Computed values

Formula, Case, Method, Remark, Adsorption energy of the reacted state relative to the gas-phase molecule (negative if exothermic) [eV]
HF adsorbed at the bare (100) facet of ZrN, "coverage 0.73 per nm², reacted: split into F (on Zr) and H (on Zr), 1 F-H bond opened", r2SCAN+rVV10, this method missed its lab check; the program warned about an electronic state, -2.76